Simulation summary

Q: What does r2SCAN+rVV10 with HSE06 band edges give for the tungsten interstitial (Wᵢ) in tetragonal GaAlSb₂ in No. 115 (an ordered alloy, with the pure elements as reservoirs) (remark: a lower state may be missing; not checked against measurements)?
A: The defect formation energy at mid-gap is 4.30 eV and the defect charge state q (E_F at midgap) is 0.00 e.

Task: estimate the r2SCAN with HSE06 band edges result for zirconium incorporated on the aluminum sublattice (ZrAl) in tetragonal InAlP₂ in No. 115 (with the pure elements as reservoirs) (remark: not checked against measurements).
Answer: defect formation energy at mid-gap 0.44 eV and defect charge state q (E_F at midgap) 1 e